Computed values

reaction 3 MoO2Br2(g) + 4 NH3(g) → Mo(s) + 2 MoOBr3(g) + 2 H2(g) + 2 N2(g) + 4 H2O(g); ωB97M-V with measured sublimation enthalpies (remark: this method missed its lab check); reaction enthalpy at 298 K: 0.40 eV